First-principles data

According to r2SCAN ΔSCF, a Ga atom (with a share of the trapped electrons; neighbours O at 1.81, 1.93 and 1.99 Å; nearest metal Ga at 2.59 Å; 1.4 Å from the defect) at an O vacancy (charge 0; the missing O was bonded to 2 Ga and 2 Zn; nearest metals Ga at 1.4 Å, Ga at 1.6 Å, Zn at 2.1 Å, Zn at 2.6 Å and Ga at 3.4 Å) in amorphous gallium zinc oxide with an atomic Ga:Zn ratio of 2:1 (remark: not checked against measurements; a learned potential made the glass) has a Ga 2p XPS binding energy shift vs. the mean over Ga atoms in the defect-free film of -0.36 eV.